At the PET-OMAD-S (machine-learned potential) level, LaMg2 (Fd-3m) shows a C11 of 54.40 GPa, a C12 of 24.48 GPa and a C44 of -0.90 GPa.

According to PET-MAD-S 1.6 (machine-learned potential), TaSiB2 (R-3m) (remark: doubtful: the cell is unstable against strain in DFT) has a C11 of 325.0 GPa, a C12 of 118.7 GPa, a C13 of 144.9 GPa, a C33 of 286.7 GPa and a C44 of -51.56 GPa.

According to PBEsol, Ti2NbCN2 (P3m1) (remark: doubtful) has a C11 of 550.6 GPa, a polycrystalline Poisson's ratio ν (Hill average) of 0.233 and a polycrystalline P-wave velocity of 9.365 km/s.

At the MACE-MPA-0 (machine-learned potential) level, MoNbSi (P3m1) shows a C11 of 186.3 GPa, a C12 of 99.56 GPa, a C13 of 142.6 GPa, a C33 of 241.3 GPa and a C44 of 17.16 GPa.